Simulation summary

| compound | space group | method | imaginary dielectric function ε2 (interband only) at 3 eV | imaginary dielectric function ε2 (interband only) at 5 eV |
|---|---|---|---|---|
| InTi4AsN2 | P-6m2 | r²SCAN | 14 | 9.2 |